Eu<sub>3</sub>PBi [P-6m2] by GGA-PBE -> enthalpy of formation -0.8 eV atom⁻¹
SnWS4, sheet by GGA-PBEsol (remark: doubtful: it includes the strain energy of another functional's geometry) -> enthalpy of formation -0.3 eV atom⁻¹
phenacite-type germanium nitride by PBE+D3(BJ) -> enthalpy of formation 0.0 eV atom⁻¹ [measured: Ge3N4 (phase not stated): formation enthalpy = -61.9 kJ/mol (298 K)]
Ti4TaCN4 [Imm2] by SevenNet-0 (machine-learned potential) -> enthalpy of formation -1.5 eV atom⁻¹
BAlN2 [Cm] by RPBE -> enthalpy of formation -0.8 eV atom⁻¹
YNbO4 [P4/nbm] by GGA-PBEsol -> enthalpy of formation -3.2 eV atom⁻¹
Cu<sub>2</sub>CoMn<sub>3</sub>O<sub>8</sub> [P2/c] by PBE+U -> enthalpy of formation -1.6 eV atom⁻¹
Co<sub>3</sub>Pd<sub>2</sub>Ni<sub>2</sub> [R3m] by rVV10 (remark: doubtful: it includes the strain energy of another functional's geometry) -> enthalpy of formation 0.1 eV atom⁻¹
HfMo<sub>2</sub>N<sub>3</sub> [P-3m1] by GGA-PBEsol -> enthalpy of formation -0.9 eV atom⁻¹
calcium nitride chloride [P-3m1] by PBE+D3(BJ) -> enthalpy of formation -1.7 eV atom⁻¹
PbBe<sub>2</sub>Ge<sub>2</sub> [P4/nmm] by PET-MAD-S 1.6 (machine-learned potential) -> enthalpy of formation 0.3 eV atom⁻¹
Bi<sub>2</sub>FeAlO<sub>6</sub> [P4/mmm] by GGA-PBE -> enthalpy of formation -1.5 eV atom⁻¹
PbZrCO [P3m1] by LDA (remark: doubtful: it includes the strain energy of another functional's geometry) -> enthalpy of formation -0.6 eV atom⁻¹
In4Sb3P [P-43m] by r²SCAN+D3(BJ) (remark: doubtful: it includes the strain energy of another functional's geometry) -> enthalpy of formation -0.2 eV atom⁻¹
B2 TiRh by GGA-PBE -> enthalpy of formation -0.7 eV atom⁻¹ [measured: TiRh (phase not stated): formation enthalpy = -143 kJ/mol, or -0.741 eV/atom (calorimetry at 1400 K, high-temperature mixing calorimetry)]
Fe2NiSi [F-43m] by PET-OMat-S (machine-learned potential) -> enthalpy of formation -0.3 eV atom⁻¹